HfSi₂As₂S₂ (P3̄m1) by hybrid DFT (HSE06) -> calculated bandgap 0.65 eV
Co2FeGa (Fm-3m), (331) surface by DFT (r2SCAN) -> work function φ 4.39 eV
Sr₂B₆O₁₁ (P1̄) by hybrid DFT (HSE06) -> calculated smallest direct band-gap energy Eg,dir 6.98 eV
Cu₆Pd₃Te₅ (I4/mmm) by r2SCAN, intrinsic part, bands filled at 300 K -> spin Hall conductivity (r2SCAN) 269 ħ/e S/cm, σSH (r2SCAN, spin ∥ spin current) 172 ħ/e S/cm
BeZn₂SnP₂Te₂ (P4̄m2) by r2SCAN+rVV10 -> shear modulus G 38 GPa, modulus of elasticity 95 GPa
trimagnesium diphosphide (P3̄m1) by an independent-particle absorption spectrum (r2SCAN, shifted to G0W0's gap) -> calculated blueshift of the optical absorption onset from the electronic band gap 1.01 eV, birefringence at 589 nm 0.149, refractive index at 589 nm 3.00
aluminium metaborate (P6₃/m) by PBE0 -> calculated bandgap 8.70 eV
ZnHf₂S₄ (Fd3̄m) by DFT (r2SCAN) -> minimum plasma frequency over polarization directions 3.27 eV, principal plasma energy ratio ħω_p,mid/ħω_p,max 1, fraction of incident solar radiation absorbed by a flat surface 56 %, visible light transmittance of a film 10 nm thick 91 %, Q_LSP (−ε′/ε″) at 633 nm 0.00, optical reflectivity at a wavelength of 633 nm 3 %
NiPtS₂ (Pmna) by r2SCANh -> calculated smallest direct band-gap energy Eg,dir 1.21 eV, crystal density 7.72 g/cm³, decomposition energy ΔEd (compound minus competing phases) 84 meV/atom
GaSiS (R3̄m), start: r²SCAN, carriers: electrons by G₀W₀@r2SCAN -> G₀W₀ conduction-band effective mass in the light-mass direction 0.20 mₑ, G0W0 electron effective mass along the heaviest direction 0.28 mₑ, assured electron DOS mass mde from one-shot GW 0.21 mₑ, G0W0 Fermi surface complexity factor for electrons 1, assured electron complexity factor (G0W0) 1
Dy₂MgTiO₆ (P2₁/c), gap: G0W0 by G₀W₀@r2SCAN (remark: 4f levels left out) -> calculated minimum direct G0W0 band gap without excitonic effects 5.77 eV
Nb8MoC9 (P-31m) by DFT (r2SCAN) -> total magnetic moment per atom 0.00 Bohr magnetons per atom